DFT results

| Formula | Case | Method | Remark | High-frequency dielectric constant perpendicular to the c axis | εzz^∞ (z ∥ c) |
|---|---|---|---|---|---|
| Al0.83Sc0.17N (wurtzite), La content 16.7% of cation sites | zero pressure, one Al32Sc8La8N48 SQS | DFT (PBEsol) | the same calculation in r2SCAN+rVV10 missed its lab check | 6.11 | 6.20 |
| wurtzite ZnO with Y on 8.33% of the cation sites and compensating vacancies on 4.17% of the cation sites | stress-free, one quasi-random Zn42Y4O48 cell | r²SCAN+rVV10 | this method missed its lab check; the cell is held, and may deform if free | 4.24 | 4.30 |
| AlN (wurtzite), La content 33.3% of cation sites | (0001) film, +1% biaxial strain, one Al32La16N48 SQS | DFT (r2SCAN) | the same calculation in r2SCAN+rVV10 missed its lab check | 5.96 | 5.92 |
| wurtzite GaN with Zn on 8.33% of the cation sites and Ge on 8.33% of the cation sites | stress-free, one quasi-random Ga40Zn4Ge4N48 cell | hybrid DFT (HSE06) | the same calculation in r2SCAN+rVV10 missed its lab check | 5.15 | 5.31 |
| wurtzite GaN with La on 4.17% of the cation sites | stress-free, one quasi-random Ga46La2N48 cell | DFT (r2SCAN) | the same calculation in r2SCAN+rVV10 missed its lab check | 5.60 | 5.74 |
| wurtzite Al0.75Sc0.25N with Y on 16.7% of the cation sites | (0001) film at +1% biaxial strain, one quasi-random Al28Sc12Y8N48 cell | DFT (LDA) | the same calculation in r2SCAN+rVV10 missed its lab check | 5.71 | 5.97 |
| w-Zn0.67Mg0.33O with 12.5% Y and 6.25% compensating vacancies on the cation sublattice | zero pressure, one Zn23Mg16Y6O48 SQS | DFT (r2SCAN) | the same calculation in r2SCAN+rVV10 missed its lab check | 3.55 | 3.58 |
| wurtzite AlN with Mg on 25% of the cation sites and Mo on 8.33% of the cation sites | stress-free, one quasi-random Al32Mg12Mo4N48 cell | hybrid DFT (HSE06) | the same calculation in r2SCAN+rVV10 missed its lab check | 4.80 | 5.03 |
| wurtzite-structure ZnO containing 4.17 at.% sodium and 4.17 at.% aluminum relative to total cations | zero pressure, one Zn44Na2Al2O48 SQS | r²SCAN+rVV10 | this method missed its lab check | 4.18 | 4.24 |
| wurtzite GaN with Y on 8.33% of the cation sites | (0001) film at +3% biaxial strain, one quasi-random Ga44Y4N48 cell | DFT (r2SCAN) | the same calculation in r2SCAN+rVV10 missed its lab check | 5.84 | 5.79 |
| wurtzite-structure GaN containing 33.3 at.% magnesium and 16.7 at.% niobium relative to total cations | zero pressure, one Ga24Mg16Nb8N48 SQS | DFT (LDA) | the same calculation in r2SCAN+rVV10 missed its lab check | 6.32 | 6.72 |
| AlN (wurtzite), Lu content 16.7% of cation sites | (0001) film, 0% biaxial strain, one Al40Lu8N48 SQS | DFT (PBEsol) | the same calculation in r2SCAN+rVV10 missed its lab check | 5.04 | 5.26 |
| AlN (wurtzite), In content 8.33% of cation sites | zero pressure, one Al44In4N48 SQS | hybrid DFT (HSE06) | the same calculation in r2SCAN+rVV10 missed its lab check | 4.30 | 4.47 |
| wurtzite Al0.75Sc0.25N with Y on 8.33% of the cation sites | (0001) film at +2% biaxial strain, one quasi-random Al32Sc12Y4N48 cell | DFT (LDA) | the same calculation in r2SCAN+rVV10 missed its lab check | 5.48 | 5.77 |
| wurtzite-structure GaN containing 8.33 at.% beryllium and 8.33 at.% titanium relative to total cations | zero pressure, one Ga40Be4Ti4N48 SQS | hybrid DFT (HSE06) | the same calculation in r2SCAN+rVV10 missed its lab check | 5.30 | 5.52 |
| wurtzite GaN with Gd on 50% of the cation sites | stress-free, one quasi-random Ga24Gd24N48 cell | r²SCAN+rVV10 | this method missed its lab check | 6.39 | 6.47 |